Computed values

## CsMgH3 [R-3m], Na substituting for Mg (site 1 of 2), 16.7% Na
SOGGA11 results
net spin moment of the cell: 0.992 μB
largest spin moment on one atom: 0.027 μB

## InSb-I, substitutional Pd on the In site (Pd_In), substituted fraction x = 1/16
r2SCAN meta-GGA results
remark: doubtful
net spin moment of the cell: 0.001 μB
largest spin moment on one atom: 0.000 μB

## HfSiO4 [I41/amd], substitutional Zn on the Si site (Zn_Si), substituted fraction x = 1/8
DFT-LDA results
net spin moment of the cell: 1.999 μB
largest spin moment on one atom: 0.266 μB

## AgBa8As5 [I-4], neutral Ag-on-As antisite (Ag_As) (site 1 of 2), 28-atom supercell
MS0 results
remark: doubtful: the moment doesn't fit the electron count, so bands are partly filled on this k-mesh
net spin moment of the cell: 1.24 μB
largest spin moment on one atom: 0.017 μB

## AlGd3MgS7 [P63], neutral Al self-interstitial (Al_i), 24-atom supercell
DFT (PBEsol) results
net spin moment of the cell: 41 μB
largest spin moment on one atom: 6.839 μB

## ordered In0.8Ga0.2N [R3m], neutral vacant N site (Va_N) (site 1 of 5), 30-atom supercell
r2SCAN meta-GGA results
remark: doubtful
net spin moment of the cell: 0.317 μB
largest spin moment on one atom: 0.022 μB

## BiScBa2O6 [Fm-3m], substitutional Sn on the Bi site (Sn_Bi), substituted fraction x = 1/4
r2SCAN meta-GGA results
remark: doubtful
net spin moment of the cell: 0.328 μB
largest spin moment on one atom: 0.026 μB

## AlInMgO4 [Cm], substitutional Si on the Al site (Si_Al) (4-fold site), substituted fraction x = 1/4
PBEsol+D3(BJ) results
remark: doubtful
net spin moment of the cell: 0.120 μB
largest spin moment on one atom: 0.019 μB

## H2Ti6O13 [C2/m], neutral O vacancy (site 4 of 7), 42-atom cell
r2SCAN meta-GGA results
net spin moment of the cell: 2 μB
largest spin moment on one atom: 0.520 μB

## RuNaF6 [R-3], substitutional Rh on the Ru site (Rh_Ru), substituted fraction x = 1/4
WC results
remark: doubtful
net spin moment of the cell: 7.001 μB
largest spin moment on one atom: 1.984 μB

## PtS [P42/mmc], substitutional Ge on the S site (Ge_S), substituted fraction x = 1/16
WC results
remark: doubtful: the moment doesn't fit the electron count, so bands are partly filled on this k-mesh
net spin moment of the cell: 0.832 μB
largest spin moment on one atom: 0.059 μB

## V3Ba2O9 [P21], substitutional Rh on the vanadium site (Rh_V) (site 2 of 3), substituted fraction x = 1/6
DFT (PBEsol) results
net spin moment of the cell: 2 μB
largest spin moment on one atom: 0.513 μB

## W2SSe3 [P3m1], neutral W vacancy (site 1 of 4), 48-atom cell
vdW-DF2 results
remark: doubtful: the moment doesn't fit the electron count, so bands are partly filled on this k-mesh
net spin moment of the cell: 0.670 μB
largest spin moment on one atom: 0.095 μB

## Ga2MnV3C2 [P3m1], substitutional Ti on the Mn site (Ti_Mn), substituted fraction x = 1/4
r2SCAN meta-GGA results
remark: doubtful
net spin moment of the cell: 8.345 μB

## CrCsP2S7 [C2], substitutional Cl on the S site (Cl_S) (site 1 of 4), substituted fraction x = 1/28
r2SCAN+rVV10 results
net spin moment of the cell: 11 μB
largest spin moment on one atom: 2.843 μB

## CsGdS2 [P63/mmc], Cl substituting for S, 1 in 16
r2SCAN meta-GGA results
net spin moment of the cell: 57 μB
largest spin moment on one atom: 7.073 μB

## AlIn2P3 [P21], neutral vacant P site (Va_P) (next to 3 Al and 1 In), 24-atom supercell
HSE06 hybrid DFT results
remark: doubtful
net spin moment of the cell: 0.000 μB
largest spin moment on one atom: 0.000 μB

## ordered In0.5Ga0.5Se0.5Te0.5 [P63mc], substitutional Cd on the In site (Cd_In), substituted fraction x = 1/8
SCAN+rVV10 results
remark: doubtful: the moment doesn't fit the electron count, so bands are partly filled on this k-mesh
net spin moment of the cell: 0.556 μB
largest spin moment on one atom: 0.031 μB

## CrNa2O4 [I-42m], neutral Cr-on-Na antisite (Cr_Na), 28-atom supercell
PBEsol+SOC results
net spin moment of the cell: 4.998 μB
largest spin moment on one atom: 2.965 μB
largest orbital moment on one atom, in size: 0.026 μB

## altaite (PbTe), substitutional Mo on the Pb site (Mo_Pb), substituted fraction x = 1/16
mBJ results
net spin moment of the cell: 4 μB
largest spin moment on one atom: 3.043 μB

## BrCl [Cmcm], neutral vacant Cl site (Va_Cl), 32-atom supercell
TASK results
net spin moment of the cell: 0.990 μB
largest spin moment on one atom: 0.133 μB

## ZnLiRbO2 [C2/m], substitutional Au on the Zn site (Au_Zn), substituted fraction x = 1/6
r2SCAN+D4 results
net spin moment of the cell: 1 μB
largest spin moment on one atom: 0.327 μB

## BiCdKCl6 [P312], neutral vacant Cl site (Va_Cl), 27-atom supercell
DFT (PBEsol) results
net spin moment of the cell: 1 μB
largest spin moment on one atom: 0.354 μB

## epsilon-InSe [P-6m2], Re substituting for In (site 2 of 2), 1 in 16
rVV10 results
remark: doubtful: the moment doesn't fit the electron count, so bands are partly filled on this k-mesh
net spin moment of the cell: 1.556 μB
largest spin moment on one atom: 0.804 μB

## MnCsO6At [P312], neutral Cs self-interstitial (Cs_i), 27-atom supercell
r2SCAN meta-GGA results
net spin moment of the cell: 8 μB
largest spin moment on one atom: 2.671 μB

## InGaB2N4 [I-42m], neutral In vacancy, 32-atom cell
optB86b-vdW results
remark: doubtful: the moment doesn't fit the electron count, so bands are partly filled on this k-mesh
net spin moment of the cell: 2.526 μB
largest spin moment on one atom: 0.391 μB

## V2Sr3AsO7 [Cm], far configuration
DFT (PBEsol) results
remark: doubtful: the moment doesn't fit the electron count, so bands are partly filled on this k-mesh
net spin moment of the cell: 1.5 μB
largest spin moment on one atom: 0.365 μB

## MnAgNaTe2 [P3m1], substitutional S on the Te site (S_Te) (next to 1 Ag and 3 Mn), substituted fraction x = 1/12
TASK results
remark: not the ground state
net spin moment of the cell: 30 μB
largest spin moment on one atom: 4.547 μB

## Li2CdGeO4 [Pmn21], Ga substituting for Ge, 1 in 4
PBEsol+SOC results
net spin moment of the cell: 0.999 μB
largest spin moment on one atom: 0.335 μB
largest orbital moment on one atom, in size: 0.003 μB

## Sn3ZrS6Se2 [P3m1], substitutional P on the S site (P_S) (site 4 of 6), substituted fraction x = 1/18
r2SCAN+D3(BJ) results
net spin moment of the cell: 1 μB
largest spin moment on one atom: 0.451 μB

## scheelite ZrGeO4, substitutional Cd on the Zr site (Cd_Zr), substituted fraction x = 1/4
r2SCAN meta-GGA results
net spin moment of the cell: 2 μB
largest spin moment on one atom: 0.264 μB

## HP2-SiS2 [P21/c], substitutional W on the Si site (W_Si) (site 1 of 3), substituted fraction x = 1/12
r2SCAN meta-GGA results
net spin moment of the cell: 2 μB
largest spin moment on one atom: 1.108 μB